Calculated properties

Within r2SCAN+rVV10, CdPbI₃ in P3̄m1, #164 is found to have a net magnetic moment μ of 0.00 μ_B/atom.
Within DFT (r2SCAN), AlPt₃ in P4/mbm, #127 is found to have a net magnetic moment μ of 0.00 μ_B/atom.